DFT results

| compound | symmetry | functional | electronic dielectric constant | ionic dielectric constant | n | birefringence δ | reflectance in the transparent region below the gap | electronic part of the polarisability (αel) [Å³ per formula unit] |
|---|---|---|---|---|---|---|---|---|
| K₂S₂O₇ | C2/c, no. 15 | DFT-r2SCAN | 2.26 | 3.49 | 1.50 | 0.040 | 0.041 | 11.6 |